Computed values

[r2SCAN] Li2Zr2As3 in R-3m, no spin: density = 5.26 g/cm³, cohesive energy = 4.42 eV/atom, states at Fermi level = 0.27 per eV per atom
[r2SCAN] Cu2O(SeO4) in C2/m: density = 4.70 g/cm³, energy above competing phases = 17 meV/atom, cohesive energy = 3.76 eV/atom
[r2SCAN] NiCoF6 in R-3, no. 148: density = 4.45 g/cm³, energy above competing phases = 7 meV/atom, cohesive energy = 3.88 eV/atom
[r²SCAN+rVV10] Na5CuO2S in P4/mmm, no. 123: density = 2.47 g/cm³, energy above competing phases = -10 meV/atom, cohesive energy = 3.33 eV/atom
[r²SCAN+rVV10] Chevrel-phase Mo3S4: density = 5.20 g/cm³, energy above competing phases = 65 meV/atom, cohesive energy = 5.11 eV/atom, states at Fermi level = 0.55 per eV per atom [experiment: density 5.2 g/cm³ (X-ray density from lattice parameters)]
[r²SCAN+U] CrOsO4 in P2/c, no. 13: density = 8.25 g/cm³, energy above competing phases = 16 meV/atom
[r2SCAN] K2MnO2 in Ibam, no. 72: density = 3.21 g/cm³, energy above competing phases = 53 meV/atom, cohesive energy = 3.70 eV/atom
[r2SCAN] CoNi2ZnAl2 in P4/mmm, no. 123: density = 7.09 g/cm³, cohesive energy = 4.26 eV/atom, states at Fermi level = 0.48 per eV per atom
[r²SCAN+U] RbAgMnO3 in P2_1/m, no. 11: density = 5.04 g/cm³, energy above competing phases = 42 meV/atom
[r2SCAN] Li4TeO4 in C2/m, no. 12: density = 3.43 g/cm³, energy above competing phases = 255 meV/atom, cohesive energy = 3.85 eV/atom
[r²SCAN+rVV10] CuPtTe2Cl in P3m1, no. 156: density = 7.55 g/cm³, energy above competing phases = 8 meV/atom, cohesive energy = 3.82 eV/atom
[r²SCAN+U] KCoIO6 in Imma: density = 4.55 g/cm³, energy above competing phases = 117 meV/atom
[r2SCAN] Pd6PbTe2 in I4mm, no. 107: density = 10.47 g/cm³, energy above competing phases = 23 meV/atom, cohesive energy = 3.89 eV/atom, states at Fermi level = 0.40 per eV per atom
[r2SCAN] GdPt2Si2 in I4/mmm, no. 139: density = 11.60 g/cm³, energy above competing phases = 76 meV/atom, cohesive energy = 6.02 eV/atom, states at Fermi level = 0.55 per eV per atom
[PBE] LaNi4Si in Cmmm, no. 65: density = 7.67 g/cm³, energy above competing phases = -31 meV/atom, cohesive energy = 5.17 eV/atom, states at Fermi level = 0.70 per eV per atom
[r2SCAN] VMn2Si6 in C222: density = 5.17 g/cm³, cohesive energy = 4.60 eV/atom, states at Fermi level = 0.10 per eV per atom
[r2SCAN] ScInTe3 in Fddd, no. 70: density = 5.57 g/cm³, energy above competing phases = 84 meV/atom, cohesive energy = 3.51 eV/atom
[r2SCAN] Cs2TlF5 in Immm, no. 71: density = 4.52 g/cm³, energy above competing phases = 83 meV/atom, cohesive energy = 3.48 eV/atom
[r²SCAN+U] NaCoF4 in P2_1/c, no. 14: density = 3.50 g/cm³, energy above competing phases = -35 meV/atom
[PBE] Ag12Te5S2 in P1, no. 1: density = 7.41 g/cm³, cohesive energy = 2.56 eV/atom, states at Fermi level = 0.30 per eV per atom
[PBE] Sr2MgTeO6 in I4/m, no. 87: density = 5.46 g/cm³, energy above competing phases = -38 meV/atom, cohesive energy = 4.86 eV/atom
[r2SCAN] Mg2AlTaO6 in R3, no. 146: density = 5.74 g/cm³, energy above competing phases = 34 meV/atom, cohesive energy = 6.33 eV/atom
[r²SCAN+rVV10] Na3CrO4 in I-42m, no. 121: density = 2.68 g/cm³, energy above competing phases = 9 meV/atom, cohesive energy = 4.31 eV/atom
[PBE] RbIF6 in Fm-3m, no. 225: density = 2.35 g/cm³, energy above competing phases = -98 meV/atom, cohesive energy = 3.08 eV/atom
[r2SCAN] Zr5Sn3H in P6_3/mcm, no. 193: density = 7.46 g/cm³, energy above competing phases = 34 meV/atom, cohesive energy = 5.11 eV/atom, states at Fermi level = 0.70 per eV per atom
[r2SCAN] TaW4Sb4 in I4/m, no. 87: density = 12.94 g/cm³, cohesive energy = 5.31 eV/atom, states at Fermi level = 0.363 per eV per atom
[r²SCAN+U] CuCo6O7 in C2/m: density = 6.48 g/cm³
[r2SCAN] MgFe3O6 in R3, no. 146: density = 4.83 g/cm³, energy above competing phases = 41 meV/atom, cohesive energy = 5.11 eV/atom, states at Fermi level = 0.35 per eV per atom
[r2SCAN] gadolinium dicarbide in Cmcm, no. 63: density = 7.95 g/cm³, cohesive energy = 6.69 eV/atom, states at Fermi level = 0.158 per eV per atom [experiment: GdC2 (I4/mmm): density 6.939 g/cm³ (X-ray)]
[r²SCAN+U] K2VIO7 in P-1, no. 2: density = 3.44 g/cm³
[r2SCAN] GdScAl2 in Fm-3m, no. 225: density = 4.96 g/cm³, cohesive energy = 4.21 eV/atom, states at Fermi level = 0.28 per eV per atom
[r2SCAN] Na2RhAs in Cmcm, no. 63, NSP calculation: density = 4.38 g/cm³, cohesive energy = 2.92 eV/atom, states at Fermi level = 0.94 per eV per atom